First-principles data

Q: What does SG4 give for Nb2NiPt (space group No. 12) (remark: doubtful: it includes the strain energy of another functional's geometry)?
A: The energy of mixing from NbPt and NbNi in the Pmma structure is 17.05 meV/atom.

Q: What does DFT (LDA) give for Nb4Ni3Pt (space group No. 42) (remark: doubtful: it includes the strain energy of another functional's geometry)?
A: The energy of mixing from NbPt and NbNi in the Pmma structure is 28.09 meV/atom.